Crystal, Space group, Case, Method, Remark, Result
amorphous HfO2 on amorphous SiO2, -, O atom (bonded to 2 Si at 1.59 to 1.64 Å with an angle of 124°; 2.7 Å from the defect's centre; 2.2 Å into the amorphous SiO2 from the interface) at an O vacancy with added 2 F (charge 0; 0.5 Å into the amorphous HfO2 from the interface) in a stack, PBEsol ΔSCF on HSE06 geometries, atoms' shifts narrowly missed their lab check; one small model of the interface; includes a wider rearrangement of the stack, "ΔBE (O 1s, same atom, with defect minus without) 0.60 eV; O 1s chemical shift due to initial-state effects, relative to the same atom in the defect-free system 0.49 eV; final-state contribution to the O 1s core-level shift relative to the same atom without the defect 0.11 eV"
rutile SnO2, -, "Hg_Sn, μ_tot(q = 0) = 2 μB, μ_tot(q = -1) = 1 μB", r²SCAN, -, ΔQ (0/-1) 1.39 amu^½ Å; largest shift in atomic position between the relaxed 0 and -1 charge states 0.13 angstrom
O–O-preserving pathway for Ti–N cleavage by H2O2(aq) in a Ti(OH)3-NH2 cluster representing the oxidized surface of titanium nitride, -, "3 extra explicit H2O, [etchant] = 1 M, incoming ligand coordinates to the metal first", ωB97M-V/C-PCM//B3LYP-D4, this method missed its lab check; includes the metal's uptake of water; the metal may hold too few waters, "relative Gibbs energy of the pre-reactive complex (25 °C, separated reactants as zero) -16.1 kJ/mol; free energy of intermediate 1 (bond not yet cleaved, new ligand other than water bound to the metal) at 25 °C with respect to the separated reactants -16.9 kJ/mol; ΔG(TS2, 2 H transfers) vs. separated reactants at 25 °C 13.0 kJ/mol; ΔG(isolated reactants → Ti–N cleavage TS4) at 25 °C -25.7 kJ/mol"
Sc segregated at the Σ9 (221)[1-10] symmetric tilt grain boundary in bcc Mo, -, 0.89 nm² per solute atom, PBEsol, only its sign in r2SCAN was checked against measurements, "Rice-Wang embrittlement energy per solute atom, signed negative for embrittlers and positive for cohesion enhancers, solute at its lowest-energy site on either fracture surface -0.50 eV"
gas-phase dissociation SbCl2(NEt2)⁺ → SbCl2 + NEt2⁺ (rearranged), -, -, ωB97M-V//ωB97X-D3(BJ), not checked against measurements; the ion is at best metastable, ΔE of dissociation at 0 K -0.50 eV
"one lead atom on an unsupported 1T-HfSe2 monolayer with two selenium vacancies, one on each side, at the closest possible distance", -, -, HSE06+rVV10 on r2SCAN+rVV10 geometries, not checked against measurements; may not be converged; the empty opening is metastable; leaving the opening costs more, "Eb for penetration through the sheet, from the landing site 0.16 eV"
OsAl, Pm-3m, "Ga diffusing by the vacancy mechanism, substituting for Al, as a complex with a vacant Al site", PBEsol on r2SCAN geometries, not checked against measurements; in the lowest pair an atom of Os has filled the Al vacancy and left its own site empty, "Eb(solute–vacancy), with Eb > 0 for attraction 0.18 eV"
amorphous Ga2O3 (a-Ga2O3), -, "Ga atom (bonded to 4 O; 3.63 Å from the defect) at interstitial H (charge +1; as a hydroxyl; nearest metals Ga at 2.3 Å, Ga at 2.4 Å, Ga at 2.4 Å, Ga at 2.5 Å and Ga at 2.9 Å)", r²SCAN, such values missed their lab check; a learned potential made the glass, ⁷¹Ga quadrupole coupling C_Q (eQV_zz/h) 20.8 MHz; EFG asymmetry parameter η 0.84